DFT results

gas-phase dissociation GeH3(iPr) → GeH3 + iPr; ωB97M-V//ωB97X-D3(BJ) (remark: not checked against measurements); 0 K bond dissociation energy 3.00 eV
cubic Li2CdSn (#225), r2SCAN lattice parameters and atomic positions; DFT-r2SCAN (remark: the lattice has imaginary phonons at 295 K in one or more functionals); areal ballistic conductance for transport normal to the (001) plane 0.554 ×10¹⁵ S/m²; areal ballistic conductance for transport normal to the (110) plane 0.616 ×10¹⁵ S/m²; areal ballistic conductance for transport normal to the (111) plane 0.630 ×10¹⁵ S/m²
quartz (SiO2) (#154), Li_i; DFT-HSE06 (remark: a lower state may be missing; the host's gap may be too narrow; this method missed its lab check); donor level (1+/0) above Ev 7.44 eV; donor ionization energy (1+/0) 0.38 eV
rutile GeO2, C_O, charge state 0, defect concentration 1×10²⁰ cm⁻³, orientational average; r2SCAN + T-matrix and Boltzmann transport (remark: this method missed its lab check; the change in the bonds probably reaches beyond the atoms calculated); lattice thermal conductivity (T = 300 K, boundary mean free path Λb = 20 nm) 14.0 W/m-K; lattice thermal conductivity (T = 300 K, boundary mean free path Λb = 100 nm) 24.7 W/m-K; lattice thermal conductivity (T = 300 K, boundary mean free path Λb = 1000 nm) 37.4 W/m-K
superlattice of alternating (111) layers of perovskite SrTiO3 and BaTiO3, 2 and 2 cation planes in turn, stress-free, space group Cm, pseudocubic axes a ≤ b ≤ c; PBEsol on r2SCAN+rVV10 geometries (remark: not checked against measurements); avg. Sr Born effective charge (BEC, aa component) 2.59 e; avg. Sr Born effective charge (BEC, bb component) 2.59 e; average Born effective charge of Sr along the c axis 2.60 e; avg. Ba Born effective charge (BEC, aa component) 2.76 e; avg. Ba Born effective charge (BEC, bb component) 2.76 e; average Born effective charge of Ba along the c axis 2.77 e
Ni(CH3CH(CH3)NC(CH3)NC(CH3)CH3) adsorbed on Al/Ni-terminated NiAl(110); RPBE//rev-vdW-DF2 (remark: the same calculation in rev-vdW-DF2 missed its lab check); formation energy taking Ni(s), CH4(g), NH3(g) and H2(g) as the reference states 10.28 eV
aqueous-phase scission of the Si-O linkage by H3PO4 with H3O⁺ in the Si(CH3)3-OSiH3 cluster representing a low-κ organosilicate dielectric, 3 extra explicit H2O, [preassociated etchant] = 1 M, direct route, no adduct; r2SCAN-D4/SMD//B3LYP-D4 (remark: this method missed its lab check); maximum Gibbs energy rise from the reactants or any minimum to a later transition state at 25 °C 91.1 kJ mol⁻¹; log10 of the pseudo-first-order Eyring rate constant per bond in s⁻¹ at 25 °C and 1 mol/L preassociated etchant -3.2
Ru(0001) with adsorbed CF3; RPBE//rev-vdW-DF2 (remark: the same calculation in rev-vdW-DF2 missed its lab check); formation energy E_f with respect to gaseous HF, CH4 and H2 3.08 eV
gas-phase dissociation HfCpH3 → HfCpH2 + H; B2GP-PLYP-D3(BJ)//ωB97X-D3(BJ) (remark: not checked against measurements); 0 K bond dissociation energy 3.30 eV
the gas-phase reaction ZrCl3(OMe) → ZrHCl3 + HCHO; transition-state theory on ωB97M(2)//PBE0-D3(BJ) (remark: not checked against measurements; the saddle lies below the separated products); lg(k∞/s⁻¹) at T = 200 °C -14.5; lg(k∞/s⁻¹) at T = 300 °C -9.5; lg(k∞/s⁻¹) at T = 400 °C -6.0
gaseous Fe(C2H4)(CO)4⁻, doublet, in loosely held pieces, anion of: tetracarbonyl(ethylene)iron; ωB97X-D3(BJ); Hirshfeld atomic charge of Fe -0.15 e; integrated spin density on the Fe atom (Hirshfeld partitioning) 0.82
amorphous In-Ga oxide (In:Ga = 1:1), O atom (bonded to 1 In and 2 Ga; 3.28 Å from the defect) at an O vacancy (charge +2; the missing O was bonded to 2 In and 1 Ga; nearest metals In at 2.1 Å, In at 2.7 Å, Ga at 3.0 Å, Ga at 3.1 Å and Ga at 3.2 Å); DFT-r2SCAN (remark: not checked against measurements; a learned potential made the glass; includes a lasting rearrangement of the glass; without the cell's charged background, about 0.2 eV higher per unit of positive charge; with the core hole its sign may differ); initial-state O 1s binding energy relative to the average for oxygen in the defect-free film 0.45 eV; initial-state O 1s core-level shift (CLS) from the same atom's binding energy in the pristine structure -0.08 eV
single Ti adatom on a pseudomorphic Ti overlayer one atomic layer thick on Ta(110); DFT-PBEsol (remark: functionals disagree on its spin; the added element's arrangement is assumed); adatom–Ti bond length (shortest) at the lowest-barrier diffusion transition state 2.47 Å; zTS − z_top(clean) for the lowest-barrier hop 1.96 Å; net Bader charge at the saddle point of the lowest-energy hopping path -0.13 e; abs(ms) of the adatom from Hirshfeld partitioning, saddle point of the lowest-barrier hop 1.16 Bohr magnetons
clean Rh(111) surface, Cl atom (bonded to Hf) of intact adsorbed HfCl4, θ = 1.01 nm⁻²; r2SCAN on r2SCAN+rVV10 geometries; ground-state QTAIM charge of Cl -0.62 e; Bader charge on Cl in the core-hole state, including the charge of the hole 0.04 e; adsorbate Bader electron gain in the core-hole state (overstates charge transfer) 0.62
the gas-phase reaction GeCl3(OtBu) → GeCl3 + OtBu; a collision-limit estimate on ωB97M(2)//PBE0-D3(BJ) (remark: not checked against measurements); log10 of the upper limit to the high-pressure-limit rate constant (s⁻¹) at 200 °C -21.4; log10 of the upper limit to the high-pressure-limit rate constant (s⁻¹) at 300 °C -14.2; log10 of the upper limit to the high-pressure-limit rate constant (s⁻¹) at 400 °C -9.2
polar orthorhombic ZrO2 (space group 29) with cation-site Ba at 6.25% and compensating O vacancies on 3.12% of the O sublattice, zero pressure, single Zr30Ba2O62 SQS realization, uniform (no nucleation or domain walls) switching via Pbcm with through-plane O displacement past the cations; r2SCAN+rVV10; cell volume per cation at the saddle point 34.00 Å^3; calculated band gap (at the transition state) 3.9 eV